First-principles data

parallel-plate capacitor of wurtzite-type Al₀.₆₇Sc₀.₃₃N(0001) with both Mo(110) plates grounded, 8 cation planes thick, ordered alloy with zigzag chains of the rarer cation, bcc Mo strained to fit the film, abrupt single-domain model, with Ru in place of the metal of the electrode's first plane at its top interface, polarized toward the top interface | RPBE on r2SCAN+rVV10 geometries (remark: not checked against measurements; an electrode reconstructed) | shift of the top interface's electron barrier from the unmodified interface's -0.10 eV
parallel-plate capacitor of wurtzite-type Al₀.₆₇Sc₀.₃₃N(0001) with both Pt(111) plates grounded, 8 cation planes thick, ordered alloy with zigzag chains of the rarer cation, fcc Pt strained to fit the film, abrupt single-domain model, with Ti in place of the metal of the electrode's first plane at its top interface, polarized toward the top interface | LDA on r2SCAN+rVV10 geometries (remark: not checked against measurements; an electrode reconstructed) | shift of the top interface's electron barrier from the unmodified interface's -1.27 eV
short-circuited Mo(110)/Pca2_1-Hf₀.₅Zr₀.₅O₂(001)/Mo(110) heterostructure, 8 cation planes thick, ordered alloy, bcc Mo strained to fit the film, abrupt single-domain model, polarization counted from cubic fluorite, with W in place of the metal of the electrode's first plane at its top interface, polarized away from the top interface | LDA on r2SCAN+rVV10 geometries (remark: not checked against measurements) | shift of the top interface's electron barrier from the unmodified interface's -0.05 eV